Simulation summary

Q: What does PBEsol give for Zr4N (Pm-3m)?
A: The electronic density of states near the Fermi level (within about 0.2 eV) is 0.828 states/eV per atom, the G_VRH is 77.82 GPa, the E_Hill is 198.1 GPa, the elastic constant C11 is 228.2 GPa, the elastic constant C12 is 103.6 GPa and the elastic constant C44 is 90.29 GPa.